Simulation summary

W transport along the (101̄2)/[12̄10] symmetric tilt grain boundary in hexagonal close-packed Ru
functional: r2SCAN
remark: this method missed its lab check
substitutional tungsten energy relative to the most stable tungsten state there: 0.00 eV
energy of the W–vacancy complex on Ru sites above the most stable W configuration there: 1.59 eV